crystal  symmetry  method  remark  E_f [eV/atom]  expt.
Ta₃C₂S  P6₃/mmc  HSE06  doubtful: it includes the strain energy of another functional's geometry  -0.78  -
ilmenite NbLiO₃  -  LDA  doubtful: it includes the strain energy of another functional's geometry  -2.87  NbLiO3 (R3c): formation enthalpy = -1338 kJ/mol
GaGe₂Sb  I4̄2d  LDA  -  0.03  -
ordered In₀.₂Sc₀.₂Ga₀.₂Al₀.₄N  Cm  r²SCAN+D3(BJ)  -  -1.15  -